DFT results

TS1 for Ti–O cleavage by HF in the TiO2 cluster model Ti(OH)3-OTi(OH)3 in aqueous solution (2 further explicit waters, etchant at 1 mol/L, a path on which the metal first binds the new group; at this point: Ti-F forms) was studied in B3LYP-D4/C-PCM, where its Ti-O bond distance (bond to the leaving group) equals 1.806 Å, its imaginary frequency magnitude equals 122 1/cm, its forming Ti–F bond distance equals 2.777 Å and its angle between the forming bond and the leaving-group bond equals 80 °.